Within LDA, the (110) surface of FePtGa2 (P4/mmm) (10.5 Å film) (remark: doubtful) is found to have a density of states within about 0.2 eV of the Fermi energy of 0.713 states/eV per atom.
The (111) face of Cu3Au-type MnPt3 (4.5 Å thick) was studied in WC (remark: doubtful), where its density of states within about 0.2 eV of the Fermi energy equals 1.132 states/eV per atom and its DOS spin polarization near E_F equals -0.62 %.
Within optB88-vdW, a slab model of the (010) surface of SnCa2Ge (around 9 Å in thickness, indices relative to the ordered structure's axes) is found to have a density of states within about 0.2 eV of the Fermi energy of 0.658 states/eV per atom.
Within LDA, the (010) face of Nb2CrCN2 (Imm2) (8.6 Å thick) is found to have a density of states within about 0.2 eV of the Fermi energy of 0.583 states/eV per atom, a DOS spin polarization near E_F of 12.74 % and a highest spin moment of any atom of 2.913 μ_B.
The (100) face of Mo5W2 (C2/m) (4.7 Å thick) was studied in GGA-PBEsol, where its density of states within about 0.2 eV of the Fermi energy equals 1.137 states/eV per atom.
Within PBE+rVV10L, the (11-20) face of PbSiGe2 (R3m) (8.3 Å thick) (remark: doubtful) is found to have a density of states within about 0.2 eV of the Fermi energy of 0.222 states/eV per atom.
The (0001) face of Cd3Sc (P6_3/mmc) (9.6 Å thick) was studied in GGA-PBEsol (remark: doubtful), where its density of states within about 0.2 eV of the Fermi energy equals 0.654 states/eV per atom.
TaZrCN (P3m1) was studied in GGA-PBE, where its density of states within about 0.2 eV of the Fermi energy equals 0.217 states/eV per atom and its ⟨v_F⟩ equals 5.345 10⁵ m/s.
Within r²SCAN+rVV10, a two-dimensional crystal of TaZr3Se8 (P2/m) (1 ML) is found to have a density of states within about 0.2 eV of the Fermi energy of 0.297 states/eV per atom.
1T-tantalum disulfide (P-3m1) was studied in r²SCAN+D3(BJ), where its density of states within about 0.2 eV of the Fermi energy equals 0.504 states/eV per atom and its ⟨v_F⟩ equals 5.324 10⁵ m/s.
Within GGA-PBE, a (10-11) film of Mg (about 11 Å thick, with Cd for the outermost Mg) is found to have a density of states within about 0.2 eV of the Fermi energy of 0.437 states/eV per atom.
The (001) face of MnS2 (manganese disulfide) (Pa-3) (5.4 Å thick) was studied in GGA-PBEsol (remark: doubtful), where its density of states within about 0.2 eV of the Fermi energy equals 0.248 states/eV per atom and its DOS spin polarization near E_F equals -77.82 %.
A two-dimensional crystal of Ta2PdS3Se3 (Cm) (2-layer-thick film) was studied in PBE+D3(BJ), where its density of states within about 0.2 eV of the Fermi energy equals 0.148 states/eV per atom.
Within LDA, a two-dimensional crystal of MoAsI (R3m) (2-layer-thick film) is found to have a density of states within about 0.2 eV of the Fermi energy of 0.576 states/eV per atom.
The (001) surface of Sr2CuO4 (I4/mmm) (18.3 Å film) was studied in GGA-PBEsol, where its density of states within about 0.2 eV of the Fermi energy equals 0.597 states/eV per atom.
Within PBE+D3(BJ), a two-dimensional crystal of ZrHfS2Te2 (Pm) (2-layer-thick film) is found to have a density of states within about 0.2 eV of the Fermi energy of 0.207 states/eV per atom.
Ta2AsP (P-6m2) was studied in GGA-PBEsol, where its density of states within about 0.2 eV of the Fermi energy equals 0.158 states/eV per atom and its ⟨v_F⟩ equals 3.227 10⁵ m/s.
Within GGA-PBE, Ti4CN (I-4m2) is found to have a density of states within about 0.2 eV of the Fermi energy of 0.518 states/eV per atom.
The (111) face of fluorite-type cobalt disilicide (Fm-3m) (12.3 Å thick) was studied in revPBE, where its density of states within about 0.2 eV of the Fermi energy equals 0.514 states/eV per atom.
Pt2GeSi (Pmma) was studied in RPBE, where its density of states within about 0.2 eV of the Fermi energy equals 0.182 states/eV per atom.
Within GGA-PBEsol, the (11-20) face of Fe3Mn (P-6m2) (3.7 Å thick) (remark: doubtful) is found to have a density of states within about 0.2 eV of the Fermi energy of 1.723 states/eV per atom.
The (100) face of MnVSi4 (C2/m) (15.1 Å thick) was studied in LDA (remark: doubtful), where its density of states within about 0.2 eV of the Fermi energy equals 0.670 states/eV per atom.
The (11-20) face of WC-type niobium nitride (8.8 Å thick) was studied in PBE+SOC, where its density of states within about 0.2 eV of the Fermi energy equals 0.550 states/eV per atom.
Within GGA-PBE, the (001) face of PtIr3 (Pmmn) (10.9 Å thick) is found to have a density of states within about 0.2 eV of the Fermi energy of 1.207 states/eV per atom.